Calculated properties

clean W(110), MoCl5 adsorbed on a full inhibitor layer of methanethiol (bound by MeSH → CH3S* + ½ H2; 8.1 per nm²), less one molecule per cell,, 1.48 nm² cell
functional: optB88-vdW//r2SCAN+rVV10
remark: not checked against measurements; the adsorbed precursor is ionized, so this holds only at about one per cell; the reference layer relaxed to a lower form
molecular adsorption energy (negative if bound): -2.20 eV

amorphous Al2O3 with 7.2×10¹⁴ OH/cm², MoCl5 adsorbed on a full inhibitor layer of trichloro(propyl)silane (bound by Si(nPr)Cl3 + H* → SiC3H7Cl2* + HCl; 2.7 per nm²), 1.11 nm² cell
functional: rev-vdW-DF2//r2SCAN+rVV10
remark: not checked against measurements; one patch of a glass that a learned potential made; the slab has a lower form
molecular adsorption energy (negative if bound): -0.71 eV

amorphous SiO2 with 4.1×10¹⁴ OH/cm², MoCl5 adsorbed on a full inhibitor layer of acetic acid (bound by AcOH + OH* → C2H3O2* + H2O; 3.4 per nm²), less one molecule per cell,, 1.45 nm² cell
functional: r2SCAN+rVV10
remark: not checked against measurements; one patch of a glass that a learned potential made; the slab has a lower form
molecular adsorption energy (negative if bound): -1.14 eV

amorphous Si3N4 with 4.3×10¹⁴ cm⁻² NH2 and 4.3×10¹⁴ cm⁻² NH, tetrakis(dimethylamido)hafnium adsorbed on a full inhibitor layer of 2,2,6,6-tetramethyl-3,5-heptanedione (enol) (bound by Hthd + NH2* → C11H19O2* + NH3; 1.7 per nm²), less one molecule per cell,, 1.16 nm² cell
functional: HSE06-D3(BJ)//r2SCAN+rVV10
remark: not checked against measurements; one patch of a glass that a learned potential made; the reference layer relaxed to a lower form; the slab has a lower form
molecular adsorption energy (negative if bound): -1.13 eV

pristine TiN(100), MoOCl4 adsorbed, 1.16 nm² cell
functional: rev-vdW-DF2//r2SCAN+rVV10
remark: not checked against measurements; the adsorbed molecule has a nearly broken bond
molecular adsorption energy (negative if bound): -5.04 eV

clean Ru(0001), MoCl5 adsorbed on a full inhibitor layer of pyridine (bound by pyridine → pyridine*; 2.5 per nm²), less one molecule per cell,, 1.57 nm² cell
functional: r2SCAN+rVV10
remark: not checked against measurements
molecular adsorption energy (negative if bound): -5.99 eV

amorphous HfO2 with 6.7 OH per nm², bis(ethylcyclopentadienyl)ruthenium adsorbed on a full inhibitor layer of trimethoxy(propyl)silane (bound by Si(nPr)(OMe)3 + H* → SiC5H13O2* + CH4O; 2.5 per nm²), 1.19 nm² cell
functional: optB88-vdW//r2SCAN+rVV10
remark: not checked against measurements; one patch of a glass that a learned potential made
molecular adsorption energy (negative if bound): -0.96 eV